DFT results

Compound, Symmetry, System, Theory, Remark, Substitution energy [eV]
trigonal SnSi3, P3m1, "Ge replacing Sn (site 2 of 2), 1 out of 8", r²SCAN+SOC, -, -0.43
Cu2ZnSnS4, I-42m, "Re substituting for Sn, 1 in 5", HSE06, -, 1.90
rhombohedral LiN3, R-3m, "C replacing N (1-fold site), 1 out of 24", HSE06, doubtful: it includes the strain energy of another functional's geometry, 2.98
rhombohedral Al2Ga4PAs5, R3, "Sb replacing P, 1 out of 4", r²SCAN+D3(BJ)-ATM+SOC, doubtful: it includes the strain energy of another functional's geometry, 0.81
orthorhombic MgCa2BaSe4, Cmcm, "As replacing Se (next to 4 Ca), 1 out of 16", PBEsol, -, 2.81
MoSi2-type Au2Al, I4/mmm, "Cd substituting for Al, 1 in 16", PBEsol, -, 0.91
tetragonal SnTiZr, P4/nmm, "Na replacing Zr, 1 out of 8", PET-MAD-S 1.6 (machine-learned potential), -, 1.65
hexagonal Al2Sc, P6_3/mmc, "Y replacing Sc, 1 out of 12", MACE-MPA-0 (machine-learned potential), -, -0.01